Simulation summary

formula  symmetry  case  functional  remark  density of states within about 0.4 eV of the Fermi level [states/eV per atom]
W4GaS8  F-43m  -0.75% biaxial strain in the (001) plane  DFT (PBE)  doubtful: the average over energy may be far from the value at the Fermi level itself, and can even change the other way  0.373